{"formula": "gaseous [Ag(OMe)]2", "xc": "ωB97M-V//PBE0-D3(BJ)", "ground-state spin multiplicity": 1}
{"formula": "gaseous MoOF2⁺", "case": "cation of: difluorooxomolybdenum", "xc": "ωB97M-V//ωB97X-D3(BJ)", "ground-state spin multiplicity": 2}
{"formula": "gaseous V(NH2)⁻", "case": "anion of: amidovanadium", "xc": "ωB97M-V//ωB97X-D3(BJ)", "ground-state spin multiplicity": 4}
{"formula": "gaseous Pd(hfac)2⁻", "case": "anion of: bis(hexafluoroacetylacetonato)palladium", "xc": "ωB97M-V//ωB97X-D3(BJ)", "ground-state spin multiplicity": 2}
{"formula": "gaseous ZrEt⁻", "case": "anion of: ethylzirconium", "xc": "ωB97M-V//ωB97X-D3(BJ)", "ground-state spin multiplicity": 3}
{"formula": "gaseous RuO2Br⁻", "case": "anion of: bromodioxoruthenium", "xc": "ωB97M-V//ωB97X-D3(BJ)", "ground-state spin multiplicity": 1}
{"formula": "gaseous VBr4⁻", "case": "anion of: vanadium tetrabromide", "xc": "ωB97M-V//ωB97X-D3(BJ)", "ground-state spin multiplicity": 3}
{"formula": "gaseous [Au(Me-amd)]2", "case": "Me-amd: N,N'-dimethylacetamidinato", "xc": "ωB97M-V//PBE0-D3(BJ)", "ground-state spin multiplicity": 1}
{"formula": "gaseous AuF2⁺", "case": "cation of: gold difluoride", "xc": "ωB97M-V//ωB97X-D3(BJ)", "ground-state spin multiplicity": 3}
{"formula": "gaseous AuBr3", "case": "name: gold tribromide", "xc": "ωB97M-V//ωB97X-D3(BJ)", "ground-state spin multiplicity": 1}
{"formula": "gaseous TiCpH2⁺", "case": "rearranged, cation of: (cyclopentadienyl)dihydridotitanium", "xc": "ωB97M-V//ωB97X-D3(BJ)", "ground-state spin multiplicity": 3}
{"formula": "gaseous RuMe3⁺", "case": "cation of: trimethylruthenium", "xc": "ωB97M-V//ωB97X-D3(BJ)", "ground-state spin multiplicity": 3}
{"formula": "gaseous BF2(OH2)⁻", "case": "in loosely held pieces, anion of: aquadifluoroboron", "xc": "ωB97M-V//ωB97X-D3(BJ)", "ground-state spin multiplicity": 1}
{"formula": "gaseous MoBr2", "xc": "ωB97M-V//PBE0-D3(BJ)", "ground-state spin multiplicity": 5}
{"formula": "gaseous Ir(C2H4)2⁻", "case": "anion of: bis(ethylene)iridium", "xc": "ωB97M-V//ωB97X-D3(BJ)", "ground-state spin multiplicity": 1}
{"formula": "gaseous InMe(Me-amd)⁺", "case": "cation of: (N,N'-dimethylacetamidinato)(methyl)indium", "xc": "ωB97M-V//ωB97X-D3(BJ)", "ground-state spin multiplicity": 1}